First-principles data

crystal  space group  theory  V_0 (AFQMC) [Å³/atom]  volume correction ΔV/V from AFQMC [%]  B_0 (AFQMC) [GPa]
tetragonal mercury beryllium telluride Hg3BeTe4  I-42m, no. 121  AFQMC on the volume (with the RPA's size correction)  30.63  -1.3  54
orthorhombic zinc beryllium oxide ZnBeO2  Pna21, no. 33  AFQMC on the volume (with the RPA's size correction)  9.08  0.9  168
pseudobrookite TiSc2O5  -  AFQMC on the volume (with the RPA's size correction)  12.43  -0.5  168.7
monoclinic BeZnSi2N4  Pc, no. 7  AFQMC on the volume (with the RPA's size correction)  9.35  0.5  217